Calculated properties

Formula	Symmetry	System	Functional	Remark	Result
monoclinic Hf<sub>2</sub>Sn<sub>2</sub>S<sub>5</sub>Te<sub>3</sub>	Cm, No. 8	neutral Te vacancy (4-fold site), calculated in a cell of 36 atoms	HSE12s	doubtful: the average over energy may be far from the value at the Fermi level itself, and can even change the other way	density of electronic states g(E) within roughly 0.4 eV on either side of the Fermi level 0.080 states/eV per atom
tetragonal intermetallic La<sub>9</sub>Ga<sub>4</sub>	I4/m, No. 87	-	SevenNet-l3i5 (machine-learned potential)	-	bulk elastic modulus 29 GPa
MnRu5Al4	P4/mmm	(110) surface, 8.4 Å film	DFT-LDA	-	density of electronic states g(E) within roughly 0.2 eV on either side of the Fermi level 0.927 states/eV per atom; spin polarization P close to the Fermi level 12.19 %; largest single-site spin moment (m<sub>max</sub>) 2.830 μ_B
rhombohedral intermetallic Sc<sub>4</sub>AgCu<sub>2</sub>Zn	R-3m, No. 166	neutral Zn-on-Ag antisite defect, calculated in a cell of 32 atoms	DFT (PBEsol)	-	density of electronic states g(E) within roughly 0.4 eV on either side of the Fermi level 0.888 states/eV per atom
rhombohedral intermetallic Ti<sub>6</sub>V<sub>7</sub>	R-3m, No. 166	neutral Ti vacancy (14-fold site), calculated in a cell of 52 atoms	DFT (PBEsol)	-	density of electronic states g(E) within roughly 0.4 eV on either side of the Fermi level 1.752 states/eV per atom
cubic Mg<sub>6</sub>MnO<sub>8</sub> (magnesium manganese oxide)	Fm-3m, No. 225	neutral O self-interstitial, calculated in a cell of 30 atoms	DFT-LDA	-	total spin moment per cell 6 μ_B; largest single-site spin moment (m<sub>max</sub>) 2.672 μ_B
hexagonal TiPo	P6<sub>3</sub>/mmc, No. 194	(10-10) slab, film thickness 9.7 Å	DFT-LDA	-	surface energy γ 0.79 J/m^2
orthorhombic Cs<sub>2</sub>Li<sub>4</sub>AsSb	Pmm2, No. 25	neutral Cs vacancy (16-fold site), calculated in a cell of 32 atoms	r2SCAN meta-GGA	-	theoretical largest spacing between adjacent energy levels near the Fermi level 1.207 eV; theoretical HOMO-LUMO gap 0.000 eV
cubic intermetallic TiMnRhCo	F-43m, No. 216	(110) slab, film thickness 6.3 Å	AM05	-	total magnetic moment per atom 1.03 μB/atom
triclinic In<sub>4</sub>Ga<sub>4</sub>As<sub>3</sub>Sb<sub>5</sub>	P1, No. 1	As-site Se (site 2 of 2), substitution level 1/6	PET-OMat-S+D3(BJ) (machine-learned potential)	-	energy of substitution -0.33 eV
monoclinic Hf<sub>3</sub>Co<sub>4</sub>Ge<sub>4</sub> (hafnium cobalt germanide)	C2/m, No. 12	Hf-site Ti (6-fold site), substitution level 1/9	r2SCAN+SOC	doubtful: it includes the strain energy of another functional's geometry	energy of substitution 0.40 eV
C40 TaSi2	P6422	-	MGGAC	-	density of electronic states g(E) within roughly 0.4 eV on either side of the Fermi level 0.271 states/eV per atom